Simulation summary

Crystal	System	Method	Remark	Nuclear quadrupole coupling constant C_Q of ¹⁷O [MHz]
a-InGaZnO4 obtained at a quenching rate of 3 K ps⁻¹	O atom (bonded to 2 In, 1 Ga and 1 Zn; 3.17 Å from the defect) at an O vacancy (charge +2; the missing O was bonded to 1 In, 2 Ga and 1 Zn; nearest metals In at 2.2 Å, Zn at 2.4 Å, Ga at 2.5 Å, Ga at 2.8 Å and In at 3.1 Å)	LAK on r2SCAN geometries	such values missed their lab check; a learned potential made the glass	3.91